Computed values

chalcopyrite lithium gallium selenide was studied in HSE06 hybrid DFT, where its formation energy equals -1.05 eV/atom. Al2 As3 Ga2 P1 (space group No. 156) was studied in r2SCAN meta-GGA, where its volume equals 22.2 Å³/atom. Within HSE06 hybrid DFT, Ti2CO (space group I41/amd) is found to have a calculated band gap of 0.00 eV. Cs1 Rh1 Te2 (space group No. 166) was studied in TM, where its formation energy equals -0.64 eV/atom.